Computed values

PBEsol ΔSCF on r²SCAN geometries run on a-Al2O3 between two TaN(001) contacts, Ta atom (bonded to 6 N at 2.05 to 2.29 Å and 2 Ta at 2.74 to 2.79 Å; 4.2 Å into the electrode from the electrode's outer plane) in a stack (remark: atoms' shifts narrowly missed their lab check; one small model of the interface; the stack has a lower, rebuilt form) finished: Ta 4f core-level shift relative to the free TaF5 molecule (solid BE from E_F, molecular BE from E_vac) = -11.78 eV, ΔE_B(Ta 4f) relative to the mean line inside the electrode = -0.44 eV, Ta 4f XPS shift (initial-state part, referenced to the average peak position inside the electrode) = -0.53 eV, final-state contribution to the Ta 4f core-level shift relative to the mean line inside the electrode = 0.09 eV
r²SCAN ΔSCF run on amorphous Ta2O5 between TiN(001) electrodes, Ta atom (bonded to 5 O at 1.88 to 2.19 Å; 3.4 Å into the amorphous Ta2O5 from the electrode's outer plane) in a stack (remark: atoms' shifts narrowly missed their lab check; one small model of the interface; a final state screened by an electron from the metal, up to 1 eV under the poorly screened one; the oxide's binding energies are probably too high) finished: Ta 4f core-level shift relative to the free TaF5 molecule (solid BE from E_F, molecular BE from E_vac) = -10.10 eV